Simulation summary

formula & space group & case & functional & remark & directionally averaged hole effective mass (harmonic mean) [mₑ] \\
\hline
ordered Na$_{0.5}$Li$_{0.5}$S & P6$_3$/mmc, #194 & - & PBE & - & 0.749 \\
ZrPtS$_4$ (zirconium platinum sulfide) & P2/m, #10 & (100) biaxial strain, ε = -1.5% & PBE+rVV10L & - & 0.534 \\
Ag2ClI & R-3m & - & PBEsol & doubtful: the gap is so narrow that the bands may be inverted & 0.396 \\
Cs2Pb2Cl3Br3 & P-4m2 & at 2 GPa & PBE+D3(BJ) & - & 0.126 \\
ScInSi$_2$O$_7$ & C2, #5 & - & PBE & - & 2.436 \\
Sc$_2$CdS$_4$ (scandium cadmium sulfide) & Fd$\bar{3}$m, #227 & - & LDA & - & 0.387 \\
orthorhombic lanthanum dititanate & Cmc2$_1$, #36 & +2.4% [010]/[100] shear strain & LDA & doubtful & 3.386 \\
cubic PbTiO3 & Pm-3m & - & RPBE & - & 0.445 \\